First-principles data

Calculations on the point defect K_Ga in gallium nitride (GaN) (charge +1, spin 3/2, about Cs symmetry, nucleus: K with 5 N at 2.36 to 3.20 Å, part of the defect, 2.36 Å from the atom with the most spin) with r2SCAN on HSE06 geometries (remark: a state with opposed spins is lower; the ground state is unsure; the isotropic part lacks core polarization) yield an isotropic hyperfine constant a_iso of potassium-39 of 12.3 MHz and an anisotropic ³⁹K hyperfine constant b (A∥ = a + 2b) of -1.20 MHz.